Calculated properties

InGaZnO₄ (P2/m), Hᵢ-Oᵢ associate, Ga and Zn ordered in rows, charge 0, spin 1/2, about C1 symmetry, nucleus: Zn with 5 O at 1.96 to 2.05 Å, 2.05 Å from the atom with the most spin by HSE06 (remark: this charge is never the stable one; the isotropic part lacks core polarization) -> isotropic ⁶⁷Zn hyperfine coupling a -19.5 MHz, axial ⁶⁷Zn hyperfine coupling b (A∥ = a + 2b) 0.96 MHz
formation of Ru(CH₃C(O)CHC(CH₂)O)(acac)* and H* from Ru(acac)2* on Ru(101̄1), acac: acetylacetonate by r2SCAN+rVV10//rev-vdW-DF2 (remark: this method puts whole depositions too far uphill) -> reaction energy (each species adsorbed separately) -0.94 eV